{"compound": "VFeGe", "space_group": "C2/m", "method": "DFT-r2SCAN", "Ge 4p orbital occupancy per atom": 3.2, "EF-referenced center of mass of the occupied Ge 4p partial DOS [eV]": -4.29}
{"compound": "Cs2SeBr2F4", "space_group": "I4/mmm", "method": "r2SCAN+rVV10", "atomic volume [A^3/atom]": 24.0}
{"compound": "CaAg2SnS4", "space_group": "I-42m", "method": "r2SCAN+rVV10 shifted to the HSE06 gap", "zero-frequency electronic refractive index": 2.36, "optical dielectric constant": 5.58, "refractive index at a wavelength of 589 nm": 2.66, "optical anisotropy Δn in the long-wavelength limit": 0.022, "birefringence value (Δn) at λ = 589 nm": 0.061, "photon energy hν at the 1 per micron onset of direct absorption [eV]": 2.13}
{"compound": "Y4Rh2IrCu", "space_group": "P4/mmm", "method": "DFT-r2SCAN", "ε2^inter(3 eV)": 9.7, "ε2^inter(5 eV)": 11}
{"compound": "Cs2InVI6", "space_group": "C2/m", "method": "DFT-HSE06", "calculated minimum direct band gap [eV]": 1.09, "calculated band gap in the presence of spin-orbit coupling [eV]": 1.02}
{"compound": "AgHI", "space_group": "C2/m", "method": "r2SCAN + spin-orbit coupling", "VB spin splitting [meV]": 0.00, "coefficient α of the SOC-induced valence-band spin splitting [eV Å]": 0.00, "spin-splitting energy ΔE (CB) [meV]": 0.00, "coefficient α of the linear-in-k spin splitting in the conduction band [eV Å]": 0.00}
{"compound": "LaMg2SnN", "space_group": "P4/mmm", "method": "DFT-r2SCAN", "unscreened Drude plasma frequency ħω_p [eV]": 1.82, "lowest of the three principal unscreened plasma energies [eV]": 0.97, "lowest bulk plasmon energy [eV]": 11.68, "αs (opaque sample) [%]": 56, "visible transmittance T_vis at a film thickness of 10 nm [%]": 27, "spectral extent of optical hyperbolicity [eV]": 0.00}
{"compound": "NdSmBr5", "space_group": "P21/m", "method": "r2SCAN+rVV10 shifted to the HSE06 gap", "RI at 589 nm (almost normal to the bc plane)": 1.92, "refractive index at 589 nm for light polarized along b": 2.33, "RI at 589 nm (6° from the c axis)": 2.21}
{"compound": "CaNb2S4", "space_group": "Pbcm", "method": "DFT-r2SCAN", "formation energy per atom [eV atom⁻¹]": -1.68}
{"compound": "K3TiCl7", "space_group": "Cm", "method": "r2SCAN+rVV10", "electron effective mass along [010] [mₑ]": 8.1, "electron effective mass me* at 11° from a [mₑ]": 9.4, "electron effective mass at 11° from c* [mₑ]": 21}
{"compound": "C32H22F2N6NiS4", "space_group": "P-1", "method": "r2SCAN+rVV10", "n-type DOS effective mass [mₑ]": 9.9, "effective density of states at the conduction band edge at 300 K [cm⁻³]": 7.8e+20, "gap to the next-higher conduction band [eV]": 0.04, "valence band DOS mass [mₑ]": 16, "Nv at 300 K [cm⁻³]": 1.6e+21, "energy separation between the two highest valence bands [eV]": 0.15}
{"compound": "K2PrI5", "space_group": "Pnma", "method": "r2SCAN+rVV10", "average QTAIM charge of K [e]": 0.84, "average QTAIM charge of Pr [e]": 1.92, "average QTAIM charge of I [e]": -0.72}
{"compound": "chalcopyrite BeSiAs2", "method": "DFT-r2SCAN", "average QTAIM charge of Be [e]": 1.57, "average QTAIM charge of Si [e]": 1.34, "average QTAIM charge of As [e]": -1.45}
{"compound": "Sn3O4", "space_group": "P42/mbc", "method": "DFT-r2SCAN", "rigidity modulus [GPa]": 20.1, "elastic modulus [GPa]": 54.8, "Poisson's ratio": 0.36, "density [g/cc]": 5.96, "modulus of hydrostatic compression [GPa]": 64.3, "Ranganathan–Ostoja-Starzewski anisotropy index": 9.2}
{"compound": "Ba2Mg", "space_group": "I4/mmm", "method": "DFT-r2SCAN", "bulk modulus B0 [GPa]": 12}
{"compound": "Sr3Ca4Sn3N2", "space_group": "Cmmm", "method": "DFT-r2SCAN", "ε2^inter(0.5 eV)": 8.9, "ε2^inter(0.75 eV)": 4.1, "ε2^inter(1 eV)": 5.0, "ε2^inter(1.25 eV)": 7.1, "ε2^inter(1.5 eV)": 11, "ε2^inter(2 eV)": 14}